Simulation summary

compound & case & theory & remark & ¹⁷O NMR quadrupolar coupling parameter C_Q [MHz] \\
\hline
low-density amorphous structure of InGaZnO$_4$ at 5.53 grams per cubic centimetre & O atom (bonded to 2 Ga and 1 Zn; 2.89 Å from the defect) at interstitial H (charge -1; as H on metal; nearest metals Ga at 1.5 Å, Ga at 2.5 Å, Ga at 2.6 Å, Zn at 3.2 Å and Ga at 3.4 Å) & LAK on r²SCAN geometries & such values missed their lab check; a learned potential made the glass; usually not the lowest form at this charge; includes a lasting rearrangement of the glass & 5.81 \\